formula, symmetry, case, theory, remark, result
pyrochlore Y2Ge2O7, Fd-3m, (111) face, DFT (PBEsol), may be polar, γ_surf 1.6 J/m2
Li12Mg5Zn4S15, Imm2, -, DFT (r2SCAN), -, V/N 18 A^3/atom
Co2GaSnGe, P3m1, -, DFT (r2SCAN), -, net magnetic moment μ 0.0 Bohr magnetons per atom
BaSrTcO5, Pnma, -, DFT (r2SCAN), -, V/N 14 A^3/atom
Ga6Ge2BiAs3, Cm, -, DFT (r2SCAN), -, V/N 24 A^3/atom
KCuCO3, Cmce, -, DFT (r2SCAN), no self-trapped carrier was found, self-trapping energy of the hole polaron 0.00 eV
Rb2Co3Ni6In6Sn5, R-3m, -, r²SCAN+rVV10, -, D_calc 7.31 g/cc; energy relative to competing phases 70 meV per atom; E_coh per atom 3.77 eV per atom; density of states at the Fermi level 0.45 per eV per atom
ordered Sc0.75In0.25N, Pm-3m, -, DFT (r2SCAN), -, ΔHf -1.6 eV per atom